{"compound": "amorphous InGaZnO4 of low density (5.24 g/cm³)", "system": "O atom (bonded to 1 In, 1 Ga and 1 Zn at 1.83 to 2.16 Å), defect-free, quenched sample 6", "method": "HSE06 on r²SCAN geometries", "remark": "such values missed their lab check; a learned potential made the glass", "C_Q(¹⁷O) [MHz]": 5.24}